First-principles data

DFT-HSE06 predicts that the Si_Hf-V_O complex in ordered Hf0.5Zr0.5O2 [Pc] (polar orthorhombic phase, Hf and Zr in alternate (001) planes, charge -1, spin 1/2, on the O site with 2 Hf and 1 Zr at a mean 2.11 Å, about C1 symmetry, nucleus: Zr with 7 O at 2.09 to 2.29 Å, 3.12 Å from the atom with the most spin) (remark: the isotropic part is numerically unsure by about 3 MHz; the isotropic part lacks core polarization) has an a_iso(⁹¹Zr) of 14.1 MHz.